DFT results

| Compound | Symmetry | Case | Method | Remark | Result |
|---|---|---|---|---|---|
| AgMo₄(010) | Fmmm, no. 69 | 6.6-Å-thick slab | DFT-LDA | doubtful: it includes the strain energy of another functional's geometry | γ_surf 2.8 J m⁻² |
| In₂SeS | Cm, no. 8 | two-dimensional crystal, 2 monolayers | PBE+D3(BJ) | doubtful | VBM depth below vacuum 5.6 eV |
| TiHfO₄(001) | C2/m, no. 12 | 7.2-Å-thick slab | r²SCAN | - | VBM depth below vacuum 6.4 eV |
| Mg2SnSiN4 | I-4 | (100) surface, 7.1 Å film | GGA-PBE | - | workfunction 5.1 eV |
| CdMnSSe | R3m | (11-20) surface, 5.7 Å film | GGA-PBEsol | not the ground state | D(E) averaged from about 0.2 eV below to about 0.2 eV above EF 0.378 states/eV per atom; spin polarization near EF -10.07 %; highest spin magnetic moment among all atomic sites 4.030 μB |
| ZnO | F4̄3m, no. 216 | Ga atom occupying a Zn lattice site, 1/16 substitution | GGA-PBE | doubtful | substitutional energy -0.5 eV |
| W₄Se₅Te₃ | Cm, no. 8 | - | rVV10 | - | lattice parameter along the a axis 27.95 Å; lattice constant b 3.440 Å; lattice constant c 5.954 Å |
| Al₃GaN₄ | Pmc2₁, no. 26 | Sc atom occupying an Al lattice site (site 1 of 3), 1/12 substitution | GGA-PBE | - | lattice parameter along the a axis 3.177 Å; lattice constant b 11.01 Å; lattice constant c 5.098 Å; mean dopant-site bond length (CN = 4) 2.060 Å; relative variation of the volume per atom 2.137 % |
| SnSi₃ | R3m, no. 160 | P atom occupying a Si lattice site (next to 4 Si), 1/21 substitution | GGA-PBE | - | substitutional energy 0.5 eV |
| delafossite AlCuO₂ | R3̄m, no. 166 | neutral Al antisite on the Cu site, biaxially strained by +0.8% in the (0001) plane, supercell of 28 atoms, pure-element chemical potentials | r²SCAN | doubtful: it includes the strain energy of another functional's geometry | formation energy -0.1 eV |
| InAl₃Mg₄P₄O₂₀ | P1, no. 1 | - | GGA-PBEsol | - | density ρ 2.970 g/cm3; avg. NN distance rNN 1.660 Å; lattice parameter along the a axis 5.529 Å; lattice constant b 7.149 Å; lattice constant c 10.54 Å; average distance from Al to its 4 nearest neighbors 1.760 Å |
| SnCdP₂ | R3m, no. 160 | - | GGA-PBEsol | doubtful: the average over energy may be far from the value at the Fermi level itself, and can even change the other way | D(E) averaged from about 0.4 eV below to about 0.4 eV above EF 0.159 states/eV per atom |